{"compound": "rhombohedral Hf2ZnN", "space_group": "R-3m", "method": "r2SCAN", "C13 [GPa]": 99.72, "C33 [GPa]": 235.7, "C44 [GPa]": 98.26, "Poisson's ratio (Voigt–Reuss–Hill average)": 0.245, "polycrystalline longitudinal sound velocity [km s⁻¹]": 4.862, "polycrystalline transverse sound velocity [km s⁻¹]": 2.824}
{"compound": "tetragonal FeNiSi2", "space_group": "P4/mmm", "method": "HSE06", "C13 [GPa]": 161.1, "C33 [GPa]": 264.4, "C44 [GPa]": 15.66, "highest spin magnetic moment among all atomic sites [μB]": 1.702, "Poisson's ratio (Voigt–Reuss–Hill average)": 0.411, "polycrystalline longitudinal sound velocity [km s⁻¹]": 6.143}
{"compound": "tetragonal Ca2AuAg", "space_group": "P4/mmm", "method": "PBEsol", "C13 [GPa]": 39.81, "C33 [GPa]": 70.43, "C44 [GPa]": 26.05, "Poisson's ratio (Voigt–Reuss–Hill average)": 0.313, "polycrystalline longitudinal sound velocity [km s⁻¹]": 3.387, "polycrystalline transverse sound velocity [km s⁻¹]": 1.767}
{"compound": "trigonal VWSe2Te2", "space_group": "P3m1", "method": "rVV10", "C13 [GPa]": 14.19, "C33 [GPa]": 50.43, "C44 [GPa]": 12.76, "highest spin magnetic moment among all atomic sites [μB]": 0.882, "Poisson's ratio (Voigt–Reuss–Hill average)": 0.248}
{"compound": "PbMg2H6", "space_group": "P4/mmm", "method": "PBEsol", "C13 [GPa]": 36.74, "C33 [GPa]": 74.60, "C44 [GPa]": 14.87, "Poisson's ratio (Voigt–Reuss–Hill average)": 0.308, "polycrystalline longitudinal sound velocity [km s⁻¹]": 4.317, "polycrystalline transverse sound velocity [km s⁻¹]": 2.274}
{"compound": "LuZr3", "space_group": "P-6m2", "method": "HSE06", "C13 [GPa]": 44.23, "C33 [GPa]": 140.5, "C44 [GPa]": 46.40, "Poisson's ratio (Voigt–Reuss–Hill average)": 0.242, "polycrystalline longitudinal sound velocity [km s⁻¹]": 4.415, "polycrystalline transverse sound velocity [km s⁻¹]": 2.575}
{"compound": "trigonal Mg2In2Se3Te2", "space_group": "P-3m1", "method": "rev-vdW-DF2", "C13 [GPa]": 13.61, "C33 [GPa]": 51.57, "C44 [GPa]": 11.87, "Poisson's ratio (Voigt–Reuss–Hill average)": 0.281}
{"compound": "rhombohedral Be4HgS5", "space_group": "R3m", "method": "PBEsol", "C13 [GPa]": 46.79, "C33 [GPa]": 202.1, "C44 [GPa]": 42.00, "Poisson's ratio (Voigt–Reuss–Hill average)": 0.265, "polycrystalline longitudinal sound velocity [km s⁻¹]": 6.017, "polycrystalline transverse sound velocity [km s⁻¹]": 3.403}
{"compound": "Pt2RhAl", "space_group": "P4/mmm", "method": "PBEsol", "C13 [GPa]": 191.3, "C33 [GPa]": 356.2, "C44 [GPa]": 143.0, "Poisson's ratio (Voigt–Reuss–Hill average)": 0.301, "polycrystalline longitudinal sound velocity [km s⁻¹]": 5.159, "polycrystalline transverse sound velocity [km s⁻¹]": 2.752}
{"compound": "SrPdO3", "space_group": "P6322", "method": "PBEsol", "C13 [GPa]": 66.61, "C33 [GPa]": 264.6, "C44 [GPa]": 47.39, "Poisson's ratio (Voigt–Reuss–Hill average)": 0.313, "polycrystalline longitudinal sound velocity [km s⁻¹]": 5.376, "polycrystalline transverse sound velocity [km s⁻¹]": 2.804}
{"compound": "AuSiP2", "space_group": "P-4m2", "method": "PBEsol", "C13 [GPa]": 90.50, "C33 [GPa]": 172.7, "C44 [GPa]": 54.49, "direction-averaged Drude plasma frequency [eV]": 3.484, "unscreened plasma energy in the basal plane [eV]": 3.801, "free-carrier plasma energy in the c direction [eV]": 2.744}
{"compound": "Ag2MgI4", "space_group": "P-42m", "method": "GFN1-xTB (tight binding)", "C13 [GPa]": 12.89, "C33 [GPa]": 22.70, "C44 [GPa]": 9.90, "Poisson's ratio (Voigt–Reuss–Hill average)": 0.310, "polycrystalline longitudinal sound velocity [km s⁻¹]": 2.247, "polycrystalline transverse sound velocity [km s⁻¹]": 1.180}
{"compound": "rhombohedral Ag2TeBr6", "space_group": "R-3", "method": "HSE06+D3(BJ)", "C13 [GPa]": 12.49, "C33 [GPa]": 26.43, "C44 [GPa]": 8.32, "Poisson's ratio (Voigt–Reuss–Hill average)": 0.312}
{"compound": "tetragonal Rb2ZnO2", "space_group": "I4/mmm", "method": "PBEsol", "C13 [GPa]": 21.94, "C33 [GPa]": 74.75, "C44 [GPa]": 9.28, "Poisson's ratio (Voigt–Reuss–Hill average)": 0.309, "polycrystalline longitudinal sound velocity [km s⁻¹]": 3.414, "polycrystalline transverse sound velocity [km s⁻¹]": 1.796}
{"compound": "trigonal K2SiH6 (potassium hexahydridosilicate)", "space_group": "P-3m1", "method": "PBEsol", "C13 [GPa]": 7.62, "C33 [GPa]": 30.07, "C44 [GPa]": 10.65, "Poisson's ratio (Voigt–Reuss–Hill average)": 0.219, "polycrystalline longitudinal sound velocity [km s⁻¹]": 4.799, "polycrystalline transverse sound velocity [km s⁻¹]": 2.878}
{"compound": "tetragonal CaLaS2", "space_group": "P4/mmm", "method": "PBEsol", "C13 [GPa]": 22.93, "C33 [GPa]": 177.6, "C44 [GPa]": 29.10, "direction-averaged Drude plasma frequency [eV]": 4.479, "unscreened plasma energy in the basal plane [eV]": 4.572, "free-carrier plasma energy in the c direction [eV]": 4.288}
{"compound": "RbY2TlS4", "space_group": "P-6m2", "method": "PBEsol", "C13 [GPa]": 29.22, "C33 [GPa]": 87.80, "C44 [GPa]": 26.54, "Poisson's ratio (Voigt–Reuss–Hill average)": 0.261, "polycrystalline longitudinal sound velocity [km s⁻¹]": 4.216, "polycrystalline transverse sound velocity [km s⁻¹]": 2.398}
{"compound": "trigonal MgPbSe2", "space_group": "P-3m1", "method": "PBEsol", "C13 [GPa]": 38.62, "C33 [GPa]": 117.3, "C44 [GPa]": 37.07, "Poisson's ratio (Voigt–Reuss–Hill average)": 0.283, "polycrystalline longitudinal sound velocity [km s⁻¹]": 3.846, "polycrystalline transverse sound velocity [km s⁻¹]": 2.116}
{"compound": "tetragonal Rb4GaBr5", "space_group": "I4", "method": "PBEsol", "C13 [GPa]": 4.49, "C33 [GPa]": 30.75, "C44 [GPa]": 3.57, "Poisson's ratio (Voigt–Reuss–Hill average)": 0.294, "polycrystalline longitudinal sound velocity [km s⁻¹]": 2.530, "polycrystalline transverse sound velocity [km s⁻¹]": 1.366}
{"compound": "tetragonal Ba2Sr2P2O", "space_group": "I4/mmm", "method": "HSE06", "C13 [GPa]": 24.21, "C33 [GPa]": 91.75, "C44 [GPa]": 24.66, "Poisson's ratio (Voigt–Reuss–Hill average)": 0.236, "polycrystalline longitudinal sound velocity [km s⁻¹]": 4.574, "polycrystalline transverse sound velocity [km s⁻¹]": 2.688}
{"compound": "TiZn2Si", "space_group": "P4/mmm", "method": "SOGGA", "C13 [GPa]": 81.45, "C33 [GPa]": 226.2, "C44 [GPa]": 93.94, "Poisson's ratio (Voigt–Reuss–Hill average)": 0.237, "polycrystalline longitudinal sound velocity [km s⁻¹]": 6.324, "polycrystalline transverse sound velocity [km s⁻¹]": 3.713}
{"compound": "CsLiZnO2", "space_group": "P3m1", "method": "PBEsol", "C13 [GPa]": 33.35, "C33 [GPa]": 153.6, "C44 [GPa]": 30.99, "Poisson's ratio (Voigt–Reuss–Hill average)": 0.262, "polycrystalline longitudinal sound velocity [km s⁻¹]": 4.773, "polycrystalline transverse sound velocity [km s⁻¹]": 2.710}
{"compound": "tetragonal YRuZn2", "space_group": "I4/mmm", "method": "PBEsol", "C13 [GPa]": 98.58, "C33 [GPa]": 149.5, "C44 [GPa]": 56.75, "direction-averaged Drude plasma frequency [eV]": 4.874, "unscreened plasma energy in the basal plane [eV]": 5.173, "free-carrier plasma energy in the c direction [eV]": 4.213}
{"compound": "rhombohedral ThOHBr", "space_group": "R-3m", "method": "rVV10", "C13 [GPa]": 15.44, "C33 [GPa]": 51.39, "C44 [GPa]": 12.28, "Poisson's ratio (Voigt–Reuss–Hill average)": 0.252}